With WC, we obtain for the (110) surface of Ti3Ni5 (space group P4/mmm) (8.7 Å film) a theoretical bandgap energy of 0.00 eV.
Calculations on CdSiPAs (space group I212121) with HSE06 yield a theoretical bandgap energy of 1.91 eV.
With HSEsol, we obtain for RhNi3 (space group I4/mmm) a theoretical bandgap energy of 0.00 eV.
Calculations on the (110) surface of ZrPtZn2 (space group F-43m) (6.7 Å film) with PBEsol yield a theoretical bandgap energy of 0.00 eV.
Calculations on a L12 VIr3(311) slab (5.7 Å thick film) with HSE06 yield a theoretical bandgap energy of 0.00 eV.
Calculations on Zn3SSeTe (space group Imm2) with HSEsol yield a theoretical bandgap energy of 1.91 eV.
With PBEsol, we obtain for the (100) surface of Mg2LaSnGe (space group I4mm) (6.6 Å film) a theoretical bandgap energy of 0.00 eV.
With HSE06, we obtain for SrScAgTe2Se (space group Cmc21) a theoretical bandgap energy of 1.22 eV.
With HSE06, we obtain for RbBS3 (space group P21/c) a theoretical bandgap energy of 3.48 eV.
With PBEsol, we obtain for TiSbSe (space group Immm) a theoretical bandgap energy of 0.00 eV.
With BEEF-vdW, we obtain for Fe2Co8Ni5Pd (space group Cm) a theoretical bandgap energy of 0.00 eV.
Calculations on HfTi3C2As2 (space group P3m1) with r²SCAN+SOC yield a theoretical bandgap energy of 0.00 eV.
Calculations on FeNi3 (space group Fmmm) with HISS yield a theoretical bandgap energy of 0.00 eV.
Calculations on an Y2PdAs2(10-10) slab (space group P63mc) (11.0 Å thick film) with r2SCAN yield a theoretical bandgap energy of 0.00 eV.
With N12, we obtain for a TaIrCo(10-10) slab (space group P63/mmc) (14.6 Å thick film) a theoretical bandgap energy of 0.00 eV.
Calculations on LaPtPd4 (space group Cmmm) with r2SCAN yield a theoretical bandgap energy of 0.00 eV.